Calculated properties

* MgSc2GeO6 (P-3m1), +0.8% biaxial strain in the (0001) plane: SevenNet-l3i5 (machine-learned potential) energy relative to the unstrained cell 1.085 meV/atom, mean in-plane stress, positive in tension 1.707 GPa
* tetragonal Zn<sub>3</sub>S<sub>2</sub>Se (I-4m2), biaxially strained by -1% in the (100) plane: PET-OMat-S (machine-learned potential) energy relative to the unstrained cell 1.678 meV/atom, mean in-plane stress, positive in tension -1.283 GPa
* MgCd2S3 (I-4m2), +1% uniaxial strain along [001]: DFT-PBEsol energy relative to the unstrained cell 0.169 meV/atom, uniaxial stress, positive in tension 0.273 GPa
* orthorhombic Zn<sub>3</sub>MgS<sub>3</sub>Se (Amm2), biaxially strained by -2% in the (001) plane: PET-OMAD-S (machine-learned potential) energy relative to the unstrained cell 3.933 meV/atom, mean in-plane stress, positive in tension -1.543 GPa